Experiment gives SiO2 (amorphous) an ionisation energy of 9.4 eV. At the GGA-PBEsol level, the (110) surface of orthorhombic tridymite (SiO2) [C2221] (4.4 Å film) shows a valence band maximum below the vacuum level of 8.37 eV. At the GGA-PBEsol level, a sheet of alpha-Cl3Mo (thickness of 2 layers) (remark: doubtful: the pseudopotential, basis or grid may have caused an error) shows an EA of 4.99 eV. According to HSE06@PBE, CsO2Y [P63/mmc] has a theoretical maximum bandgap in the neighbourhood of the Fermi energy of 4.434 eV and a theoretical energy gap between occupied and unoccupied states of 4.434 eV. According to LDA, the (11-20) surface of Al2GaP2As [P3m1] (3.9 Å film) has a valence band maximum below the vacuum level of 5.94 eV. According to GGA-PBEsol, a sheet of MoReS4 [Pmmn] (number of layers: 1) has a density of states N(E) averaged over approximately EF ± 0.2 eV of 0.516 states/eV per atom. At the GGA-PBE level, a (111) film of Cu2Ni (around 13 angstroms thick, outermost copper swapped out for vanadium) shows an electron work function of 4.08 eV. At the optB86b-vdW level, a neutral H interstitial defect in inverse spinel Ga2MgO4 [Imma] (28-atom host supercell) shows a theoretical maximum bandgap in the neighbourhood of the Fermi energy of 2.554 eV and a theoretical energy gap between occupied and unoccupied states of 0.000 eV. According to PBE+D3(BJ), ordered AgIn0.5Al0.5Se2(100) surface [I-4] (film thickness 12.0 Å) (remark: doubtful: it includes the strain energy of another functional's geometry) has an E_surf of 0.78 J m-2.